r2SCAN meta-GGA gives the (130) surface of SnSi9 [Cc] (remark: may be polar) a γ_surf of 1.46 J/m².
r2SCAN+rVV10 gives the (1 0 2) face of Zn₂Be₈Se₇S₃ [P1] a γ_surf of 0.70 J/m².
r2SCAN+rVV10 gives the (1 0 2) face of Li₂ZnSe₂ [P-4m2] a γ_surf of 0.50 J/m².
r2SCAN+rVV10 predicts that the (1 1 0) face of MgNi₃B [Pm-3m] has a γ_surf of 2.32 J/m².
r2SCAN+rVV10 predicts that the (0 1 3) face of germanium diselenide [I2₁2₁2₁] has a γ_surf of 0.45 J/m².
r2SCAN meta-GGA predicts that the (11-24) face of TaW₃N₆ [P6₃/mcm] has a γ_surf of 2.29 J/m².
r2SCAN meta-GGA gives the (103) surface of Cd2ZnBeTe4 [I-4] a γ_surf of 0.45 J/m².
r2SCAN meta-GGA predicts that the (20-21) face of ZrTaC₂ [P6₃/mmc] has a γ_surf of 2.55 J/m².